reaction Mo(PhEt)2* → Mo(cyclo[C(CHCH3)CHCHCHCHCH])(PhEt)* + H* on Mo(110) precovered with 4.6 O per nm², 1.75 nm² cell, PhEt: ethylbenzene
functional: harmonic transition-state theory on r2SCAN+rVV10//rev-vdW-DF2
remark: the same calculation in rev-vdW-DF2 missed its lab check on clean surfaces' barriers; may be too fast, as any rise to the separated fragments isn't counted
200 °C forward rate constant, log10(k/s⁻¹): 11.8
300 °C forward rate constant, log10(k/s⁻¹): 12.0
400 °C forward rate constant, log10(k/s⁻¹): 12.2

the reaction CH3CHOH* → CH3CHO* + H* on Ru(0001)
functional: harmonic transition-state theory on r2SCAN+rVV10//rev-vdW-DF2
remark: the same calculation in rev-vdW-DF2 missed its lab check on barriers
200 °C forward rate constant, log10(k/s⁻¹): 7.0
300 °C forward rate constant, log10(k/s⁻¹): 8.1
400 °C forward rate constant, log10(k/s⁻¹): 8.9
log10 kb (s⁻¹ per site, unit coverages) at 300 °C: 2.3

SiHOC(CH3)(CHC(CH3)(O))* → acac* + SiH* on Rh(211), acac: acetylacetonate
functional: harmonic transition-state theory on r2SCAN+rVV10//rev-vdW-DF2
remark: the same calculation in rev-vdW-DF2 missed its lab check on barriers; a bond is so stretched that an adsorbate may be little more than its pieces; the slab's lower magnetic state isn't used
200 °C forward rate constant, log10(k/s⁻¹): 7.2
300 °C forward rate constant, log10(k/s⁻¹): 8.2
400 °C forward rate constant, log10(k/s⁻¹): 8.9

H transfer to the surface, SiH2OC(CH3)(CHC(CH3)(O))* → SiHOC(CH3)(CHC(CH3)(O))* + H*, on Ir(211)
functional: harmonic transition-state theory on r2SCAN+rVV10//rev-vdW-DF2
remark: the same calculation in rev-vdW-DF2 missed its lab check on barriers; a pose with a barely broken bond is lower; the saddle is mainly another motion than the bond's breaking
200 °C forward rate constant, log10(k/s⁻¹): 10.4
300 °C forward rate constant, log10(k/s⁻¹): 10.8
400 °C forward rate constant, log10(k/s⁻¹): 11.0